{"compound": "molybdenum selenide MoSe₂", "system": "sheet, biaxially strained in plane by +0.5%", "method": "DFT (PBEsol)", "remark": "without LO-TO splitting", "maximum zone-center phonon frequency (no LO-TO splitting) [cm^-1]": 354}
{"compound": "Ba₂SiGeF₁₂", "space_group": "C2/m", "method": "PET-MAD-S 1.6 (machine-learned potential)", "ΔH_f [eV per atom]": -3.63}
{"compound": "indium gallium arsenide InGaAs₂", "space_group": "P3m1", "system": "using the InGaP₂ cell parameters", "method": "HSE06 hybrid DFT", "theoretical direct band gap [eV]": 0.965, "experiment": "unstrained Ga0.5In0.5As (alloy, F-43m): band gap 0.81 eV"}
{"compound": "MnP-type WP", "space_group": "Pnma", "system": "+2.25% biaxial strain in the (001) plane", "method": "MS2", "average DOS within approximately ±0.2 eV of the Fermi level [states/eV per atom]": 0.434}
{"compound": "cesium sodium chromium fluoride Cs₂NaCrF₆", "space_group": "Fm3̄m", "method": "BLYP", "highest spin moment of any atom [μ_B]": 2.748}
{"compound": "Al₂NP", "space_group": "Pmn2₁", "method": "PET-OMat-S (machine-learned potential)", "incompressibility [GPa]": 110}
{"compound": "LiBr", "space_group": "Pm-3m", "method": "DFT (PBEsol)", "density [g/cc]": 3.471, "average nearest-neighbor distance [Å]": 2.999, "unit cell dimension a [Å]": 3.463, "minimum nearest-neighbour distance for Li [Å]": 2.999, "experiment": "LiBr (cubic, Fm-3m): density 3.46 g/cm³ (298 K)"}
{"compound": "tungsten molybdenum rhenium sulfide W₂MoReS₈", "space_group": "P3m1", "method": "LAK", "remark": "doubtful: it includes the strain energy of another functional's geometry", "ΔH_f [eV per atom]": -0.72}
{"compound": "hafnium tungsten oxide HfWO₄", "space_group": "C2/m", "method": "DFT (PBE)", "⟨d⟩ from the W site to its 6 NNs [Å]": 2.061}
{"compound": "2H-SiC", "system": "initially wurtzite", "method": "PBEsol+D3(BJ)", "theoretical electronic band gap [eV]": 2.10, "experiment": "band gap 3.3 eV (2H, 298 K, indirect, approximate)"}
{"compound": "TaOSe", "space_group": "Pmn21", "method": "DFT (PBEsol)", "unit cell dimension a [Å]": 3.169, "b-axis lattice constant [Å]": 5.835, "unit-cell parameter c [Å]": 5.369, "density [g/cc]": 9.229, "average nearest-neighbor distance [Å]": 2.130}
{"compound": "titanium tin oxide Ti₃SnO₈", "space_group": "C2/m", "method": "mBJ", "theoretical electronic band gap [eV]": 2.86}
{"compound": "Fe₃Cu₅ intermetallic", "space_group": "P4mm", "method": "DFT (PBEsol)", "net spin moment [μB/atom]": 0.95}
{"compound": "strontium manganese cobalt arsenide SrMnCoAs₂", "space_group": "I4̄m2", "system": "+0.8% isotropic strain within the (001) plane", "method": "MACE-MPA-0 (machine-learned potential)", "ΔE vs. the undeformed cell [meV/atom]": 0.622, "average of the two in-plane principal stresses (tension taken as positive) [GPa]": 0.659}
{"compound": "hafnium tungsten titanium oxide HfWTi₂O₈", "space_group": "Cm", "method": "DFT-LDA", "ΔH_f [eV per atom]": -3.21}
{"compound": "magnesium mercury selenide MgHgSe₂", "space_group": "P3m1", "method": "MACE-MPA-0 (machine-learned potential)", "remark": "without LO-TO splitting", "maximum zone-center phonon frequency (no LO-TO splitting) [cm^-1]": 248}